VSiC₂(112̄0) (P3m1, trigonal), film 4.7 angstroms in thickness; LDA; density of states within about 0.2 eV of the Fermi energy: 0.402 states/eV per atom
spinel Hf₃N₄, neutral interstitial Hf, supercell size: 28 atoms, chemical potential limit: N-rich; PET-OMat-S+D3(BJ) (machine-learned potential); ΔEf: 8.0 eV
Fe3Ni2 (R-3m), (0001) surface, 12.1 Å film; r²SCAN (remark: doubtful: it includes the strain energy of another functional's geometry); surface energy: 2.4 J/m²
theta-Al₂O₃(001), film 11.0 angstroms in thickness; r²SCAN; electron affinity: 3.3 eV [measured: Al2O3 (amorphous): electron affinity = 3 eV]
Na₃HF₂ (C2/m, monoclinic); LDA; volume per atom: 12 A^3/atom
ordered AlP₀.₅As₀.₅ (R3m, rhombohedral), As-site S, biaxial ε∥ = +1.5% in (0001) ({111} in cubic indices), 1/7 substitution; LDA; substitution energy: -0.2 eV
NaTl-type LiZn(111) (Fd3̄m, cubic), film 14.2 angstroms in thickness; GGA-PBE; density of states within about 0.2 eV of the Fermi energy: 0.339 states/eV per atom
Ta2O5 (Pmmn), (100) surface, 7.7 Å film; GGA-PBE; electron affinity: 4.0 eV [measured: Ta2O5 (phase not stated): electron affinity = 3.3 eV]